Simulation summary

DFT-r2SCAN predicts that Al_Ge at film site 15 of the a-Ti0.50(Si,Ge)0.50/Si0.5Ge0.5 contact (wide sample 3, neighbors: 6 Ti, 1 Ge, 1 Si) has a volume change on adding the dopant of -1.22 Å3, an E_res after dopant removal of -0.00023 eV and a magnitude of the residual volume change after removing the dopant of 0.016 Å3.